{"formula": "clean MgO(100)", "case": "surface Mg atom (bonded to 5 O, and to F of the adsorbate; 0.1 Å above the adsorbate-free surface's top heavy atom; one of 4 alike) beside the adsorbed product of the step WF6 → WF5* + F*, coverage 0.71 per nm²", "xc": "HSE06 ΔSCF on r2SCAN+rVV10 geometries", "remark": "its lab check passed, but had no case like this; the product may have lower forms", "binding energy offset of the magnesium 2p3/2 photoemission peak from the substrate's own peak [eV]": 0.73}